First-principles data

r²SCAN predicts that Sn2Mg3LiNa in C2/m, no. 12 has a mass per unit volume of 3.42 g/cm^3, a formation energy with respect to competing phases of 9 meV atom⁻¹ and a cohesion energy of 2.34 eV per atom. r²SCAN predicts that Tl3SmLi4 in Cc, no. 9 has a mass per unit volume of 7.72 g/cm^3 and a DOS(EF) of 0.207 per eV per atom. GGA-PBE gives TiSi2 in I41/amd a mass per unit volume of 4.02 g/cm^3, a formation energy with respect to competing phases of -49 meV atom⁻¹, a cohesion energy of 5.36 eV per atom and a DOS(EF) of 0.30 per eV per atom. Experiment gives TiSi2 (orthorhombic, pseudo-tetragonal) a density of 3.85 g/cm³ (X-ray density). GGA-PBEsol gives CuBaAs in P6_3/mmc, no. 194 a mass per unit volume of 6.32 g/cm^3 and a DOS(EF) of 0.118 per eV per atom.